According to r²SCAN, KCuF₄ (potassium copper fluoride) (P2₁/c) has a mh* along b of 0.96 m_0, a c-axis hole mass mh,c of 5.4 m_0 and a hole effective mass perpendicular to the bc plane of 48 m_0.